Calculated properties

formula	space group	case	method	remark	result
amorphous InGaZnO_x (In/Ga/Zn molar ratio 3/1/1)	-	In atom (neighbours O at 2.03, 2.24, 2.28, 2.33 and 2.33 Å; H at 1.86 Å; nearest metal Ga at 3.15 Å; 1.86 Å from the defect) at interstitial H (charge -1; as H on metal; nearest metals In at 1.9 Å, In at 1.9 Å, Ga at 3.2 Å, Ga at 3.3 Å and Ga at 3.3 Å)	r²SCAN ΔSCF	not checked against measurements; a learned potential made the glass; usually not the lowest form at this charge; without the cell's charged background, about 0.2 eV higher per unit of positive charge	In 3d XPS binding energy shift vs. the mean over In atoms in the defect-free film 0.03 eV
F-covered α-cristobalite SiO2(101) (F coverage = 4.9 nm⁻²)	-	Zr atom (in C6H18N3Zr; bonded to 3 N, and to F and O of the surface) of reacted Zr(NMe2)4 (split into C6H18FN3Zr (with F from the slab, on O and Si) and C2H6N (on Si)), θ = 0.61 nm⁻²	r²SCAN on r²SCAN+rVV10 geometries	other products may be lower	ground-state partial charge on Zr from Bader analysis 2.43 e; final-state Bader charge of Zr, including the core-hole charge 2.38 e; core-hole-induced increase in the adsorbate's Bader electron count (overestimates CT) 0.22
orthorhombic zirconium(IV) oxide (ZrO2)	Pca21, no. 29	Fe interstitial (Fe_i)	DD-RSH-CAM	a lower state may be missing; this method missed its lab check on levels	E_ZPL (hole capture, initial charge +2) 3.26 eV; lattice relaxation energy for hole capture by the +2 charge state 1.37 eV; average phonon energy ⟨ħω⟩ for hole trapping at a defect of charge +2 65 meV; classical barrier for nonradiative hole capture in charge state +2 0.65 eV; luminescence peak if a centre of charge +2 captures a hole radiatively 1.89 eV; emission FWHM at 300 K for hole capture in charge state +2 0.76 eV
zinc-blende InP	F-43m	Si on In's site next to interstitial H, charge +1, spin 1/2, about C3v symmetry, nucleus: Si with 1 H at 1.75 Å and 3 P at 2.27 Å, part of the defect, 3.33 Å from the atom with the most spin	DD-PBE0 on HSE06 geometries	this charge is never the stable one; the isotropic part lacks core polarization	²⁹Si isotropic hyperfine coupling constant -358 MHz; b(²⁹Si) (A∥ = a + 2b) -42.2 MHz